crystal; symmetry; case; functional; shortest interatomic distance to He at the core in charge state 0 [Å]; Löwdin atomic charge of He at the dislocation core (defect charge state 0) [e]; distance of the lowest-energy site from the dislocation core centre, charge state 0 [Å]; Voronoi excess volume, before segregation, of its most favourable core site at charge 0 [%]
CSi; F-43m; interstitial helium at the 90° Shockley partial with an silicon core, Burgers vector 1/6⟨112⟩, line along ⟨110⟩, glide plane (111), core structure: glide set, with the double-period reconstruction, one defect per 12.3 Å of line; DFT-r2SCAN; 2.11; 0.09; 1.6; 5.3